Computed values

Task: estimate the PET-MAD-S 1.6 (machine-learned potential) result for a neutral Ge<sub>Te</sub> center (site 2 of 3) in Ge<sub>4</sub>SeTe<sub>3</sub> (space group Cm) (32-atom simulation cell, with respect to the elemental phases).
Answer: energy of formation 1.4 eV

Task: estimate the TPSS result for a neutral V<sub>Se</sub> center (site 4 of 4) in Hf<sub>3</sub>TaS<sub>4</sub>Se<sub>4</sub> (space group Cm) (24-atom simulation cell, with respect to the elemental phases) (remark: doubtful: it includes the strain energy of another functional's geometry).
Answer: energy of formation 3.6 eV

Task: estimate the BEEF-vdW result for a neutral V<sub>Sr</sub> center (5-fold site) in Sr<sub>2</sub>HgP<sub>2</sub> (space group Cmc2<sub>1</sub>) (30-atom simulation cell, with respect to the elemental phases) (remark: doubtful: it includes the strain energy of another functional's geometry).
Answer: energy of formation 4.3 eV

Task: estimate the SevenNet-l3i5 (machine-learned potential) result for a neutral Al<sub>Ge</sub> center (site 2 of 2) in Fe<sub>2</sub>AlGe (space group Pm-3m) (32-atom simulation cell, with respect to the elemental phases).
Answer: energy of formation -0.5 eV

Q: What does r²SCAN give for a neutral V<sub>Se</sub> center in Ca<sub>2</sub>Mn<sub>2</sub>O<sub>2</sub>SSe (space group P1) (32-atom simulation cell, with respect to the elemental phases)?
A: The energy of formation is 4.0 eV.

Q: What does SevenNet-l3i5 (machine-learned potential) give for a neutral V<sub>Pd</sub> center (site 4 of 5) in MnPd<sub>14</sub>Ga (space group P4/mmm) (32-atom simulation cell, with respect to the elemental phases)?
A: The energy of formation is 1.0 eV.

Task: estimate the HSE06 result for a neutral V<sub>Si</sub> center in CaH<sub>2</sub>ZnSiO<sub>5</sub> (space group Cc) (40-atom simulation cell, with respect to the elemental phases).
Answer: energy of formation 13.5 eV

Q: What does rVV10 give for a neutral V<sub>S</sub> center (site 5 of 7) in TiMo<sub>3</sub>S<sub>7</sub>Te (space group P3m1) (36-atom simulation cell, with respect to the elemental phases)?
A: The energy of formation is 3.1 eV.

Task: estimate the GGA-PBEsol result for a neutral Cu vacancy (site 2 of 3) in Pt2NiCu5 (space group Pbam) (32-atom cell, from the pure elements).
Answer: energy of formation 1.5 eV

Q: What does HSE06+D3(BJ) give for a neutral S vacancy (3-fold site) in Bi2Sb4S2Te7 (space group P3m1) (45-atom cell, from the pure elements) (remark: doubtful: it includes the strain energy of another functional's geometry)?
A: The energy of formation is 1.8 eV.

Q: What does GGA-PBEsol give for a neutral V<sub>Nb</sub> center in TiNbC (space group R-3m) (24-atom simulation cell, with respect to the elemental phases)?
A: The energy of formation is 4.5 eV.

Q: What does rev-vdW-DF2 give for a neutral V<sub>Ge</sub> center (site 1 of 5) in Sn<sub>2</sub>Ge<sub>5</sub>Se<sub>2</sub>Te<sub>5</sub> (space group Cm) (42-atom simulation cell, with respect to the elemental phases) (remark: doubtful: it includes the strain energy of another functional's geometry)?
A: The energy of formation is 1.0 eV.